Task: estimate the DD-PBE0 on HSE06 geometries result for S on O's site next to a vacancy of Hf in monoclinic HfO2 [P21/c] (charge -1, spin 1/2, on the O site with 3 Hf at a mean 2.08 Å, about C1 symmetry, nucleus: Hf with 7 O at 1.98 to 2.24 Å, 3.82 Å from the atom with the most spin) (remark: this charge is never the stable one).
Answer: atomic spin population (Voronoi partitioning) 0.008 electrons

Q: What does PBEsol on HSE06 geometries give for the Au<sub>Si</sub>–Ga<sub>Si</sub> center in Si (charge +1, spin 1/2, about Cs symmetry, nucleus: Si with 3 Si at 2.33 to 2.37 Å and 1 Au at 2.44 Å, 4.09 Å from the atom with the most spin, mean of 2 alike)?
A: The atomic spin population (Voronoi partitioning) is 0.058 electrons.

Q: What does DD-PBE0 on HSE06 geometries give for the Si<sub>C</sub>–Ti<sub>Si</sub> center in 4H-SiC (4H polytype, charge -1, spin 1/2, on the quasi-cubic site of C and the quasi-cubic site of Si, about Cs symmetry, nucleus: Si with 4 C at 1.83 to 1.95 Å and 1 Ti at 2.64 Å, 2.64 Å from the atom with the most spin, mean of 2 alike)?
A: The atomic spin population (Voronoi partitioning) is 0.034 electrons.